Calculated properties

According to r2SCAN+SOC, Hf_Ti (6-fold site) in Ti₄C₃Ge (space group #194) (3.12% Hf-doped) has a density of electronic states g(E) within roughly 0.4 eV on either side of the Fermi level of 0.269 states/eV per atom.

According to DFT (PBEsol), the (100) facet of SrPdSi₃ (space group #107) (6.4 Å thick film) has an electron work function of 3.88 eV.

At the r2SCAN meta-GGA level, Ge_Sb in Y₈Sb₃Te₄S (space group #166) (1 out of 6) shows an energy of substitution of 0.03 eV.

At the HSE03 level, Ir_Pd (10-fold site) in Ti₃Co₂Pd₂As₄ (space group #6) (1 out of 6) shows a density of electronic states g(E) within roughly 0.4 eV on either side of the Fermi level of 0.427 states/eV per atom.

At the r2SCAN meta-GGA level, neutral Vac_Fe (3-fold site) in Fe₆B₂Si (space group #71) (36-atom supercell, elemental reference states) (remark: doubtful: it includes the strain energy of another functional's geometry) shows an energy of formation of 1.38 eV.

At the PET-OMat-S (machine-learned potential) level, the (11-20) facet of Ta₂NbCN₂ (space group #156) (8.9 Å thick film) shows a surface energy per unit area of 2.65 J m-2.

According to HSE06 hybrid DFT, AgCuO2 (space group P21/c) has a calculated min. direct gap of 1.381 eV.

According to DFT (PBEsol), the (001) facet of yttrium nickelate (YNiO₃) (space group #62) (7.7 Å thick film) has a surface energy per unit area of 1.42 J m-2.

According to DFT-LDA, 1T-TiTe2 (space group P-3m1) has a density of electronic states g(E) within roughly 0.4 eV on either side of the Fermi level of 0.572 states/eV per atom.

According to GAM, L12 Fe₃Pt has a density of electronic states g(E) within roughly 0.4 eV on either side of the Fermi level of 0.972 states/eV per atom, a spin polarization around the Fermi energy of -77.34 % and a largest single-site spin moment (m_max) of 2.976 μB. Measurements on it find an ordered moment of 2.7 μB (ordered fcc, for Fe).

According to DFT (PBEsol), the (100) facet of BaRh₂GeP (space group #107) (8.0 Å thick film) has a density of electronic states g(E) within roughly 0.2 eV on either side of the Fermi level of 0.520 states/eV per atom.

At the r2SCAN+SOC level, neutral Vac_Pd (site 4 of 4) in Hf₂Pd₉Bi (space group #123) (24-atom host supercell) shows a density of electronic states g(E) within roughly 0.4 eV on either side of the Fermi level of 0.314 states/eV per atom.

At the HSE06 hybrid DFT level, a (10-10) film of Sc3As2S (about 10 Å thick ({211} on the underlying cubic axes), with Bi for the outermost Sc) (remark: doubtful) shows an electron work function of 4.18 eV.

According to HSEsol, AuSn (space group #62) has a density of electronic states g(E) within roughly 0.4 eV on either side of the Fermi level of 0.355 states/eV per atom.

According to DFT (PBEsol), the (010) facet of ordered Si₀.₅Sn₀.₅ (space group #58) (12.7 Å thick hydrogen-passivated film) has an ionization energy of 4.43 eV.

At the optB88-vdW level, Cl substituting for B in Y2Ru2BSi2 (space group C2/m) (1 in 4) shows a density of electronic states g(E) within roughly 0.4 eV on either side of the Fermi level of 0.484 states/eV per atom.

At the r2SCAN meta-GGA level, the (110) facet of PtAu₃ (space group #47) (7.0 Å thick film) (remark: doubtful) shows a density of electronic states g(E) within roughly 0.2 eV on either side of the Fermi level of 0.392 states/eV per atom.

At the r2SCAN meta-GGA level, the (100) facet of Rb₂VCl₃F (space group #71) (8.4 Å thick film) (remark: not the ground state) shows a surface energy per unit area of 0.34 J m-2.

According to evGW0@r2SCAN, N_O (site 8 of 9) in aluminum(III) oxide (Al₂O₃) (space group #6) (1 out of 18) has a calculated occupied-unoccupied gap of 4.704 eV.

According to DFT (PBEsol), Ta₆W₅Al (space group #71) (remark: without LO-TO splitting) has a highest-frequency Γ mode without LO–TO splitting of 306 cm^-1.

According to MACE-MPA-0 (machine-learned potential), the (010) facet of FeCr₂Se₄ (space group #12) (9.0 Å thick film) has a surface energy per unit area of 0.53 J m-2.

At the r2SCAN meta-GGA level, Bi2InO4F (space group C2/m) shows a calculated band gap of 2.73 eV.

According to r2SCAN meta-GGA, Ca₂SnS₄ (space group #55) has a unit-cell edge length a of 7.079 Å, a unit cell dimension b of 11.45 Å and a c lattice constant of 3.948 Å.

According to AM05, the (101) facet of Ti₂TaNi₂Al₅ (space group #127) (7.1 Å thick film) has a density of electronic states g(E) within roughly 0.2 eV on either side of the Fermi level of 0.831 states/eV per atom.

At the DFT (PBEsol) level, a thin film exposing the (001) face of Hf₂Zn₃ (thickness ~8 Å, In replacing the outermost Zn atoms) shows a mean NN distance of 2.690 Å, a thickness between the outermost atoms of 7.322 Å and a substituent–host nearest-neighbor distance in the film of 2.772 Å.

At the PBEsol+DMFT level, the (11-20) facet of FeIr₂Pd (space group #166) (5.4 Å thick film) shows a long-time d-shell moment in the paramagnet (maximum over sites) of 2.442 μB and a largest unscreened (instantaneous) d-shell local moment of 2.741 μB.

According to DFT (PBEsol), the (100) surface of LaFeCoB2 (space group I-4m2) (5.4 Å film) (remark: doubtful: this method may have relaxed the cell to another structure than the given one) has a surface energy per unit area of 2.59 J m-2.

According to DFT (PBEsol), Ag_In in CaIn₂ (space group #194) (25% Ag-doped) has a density of electronic states g(E) within roughly 0.4 eV on either side of the Fermi level of 0.489 states/eV per atom.

At the DFT (PBEsol) level, Ca_Mg in Mg₃Ir₂CuIn₃ (space group #189) (1 out of 9) shows a density of electronic states g(E) within roughly 0.4 eV on either side of the Fermi level of 0.416 states/eV per atom.

At the HSE06 hybrid DFT level, the (101) surface of Ca3Y (space group P4/nmm) (11.1 Å film) (remark: doubtful: it includes the strain energy of another functional's geometry) shows a surface energy per unit area of 0.61 J m-2.

According to rev-vdW-DF2, bismuth disulfide (BiS₂) (space group #12) has a mean atomic volume of 23.9 Å3/atom.

At the HSE06+D3(BJ) level, InSbSe₄ (space group #10) shows a density of electronic states g(E) within roughly 0.4 eV on either side of the Fermi level of 0.421 states/eV per atom.